According to HSE06, Ca2GaSbN4 [P2_1] (non-spin-polarized) has an atomic volume of 14.3 Å³/atom.

At the r2SCAN level, BaNb7O9 [P4/mmm] (face: (1 0 0)) shows a surface energy γ of the (100) face with its energetically favored termination of 0.84 J/m2 and an electron work function ϕ of the (100) facet in its energetically favoured termination of 2.46 eV.

At the r2SCAN level, Y3Mg2Tl [P-3m1] shows a density ρ of 5.29 g/cm³, a formation energy with respect to competing phases of 15 meV/atom, a crystal binding energy relative to isolated atoms of 3.24 eV/atom and a Fermi-level density of states of 0.78 per eV per atom.

At the r2SCAN level, the (110) surface of Zr2Ti3Ge4 [P21/c] shows a γ_surf of 1.96 J/m2.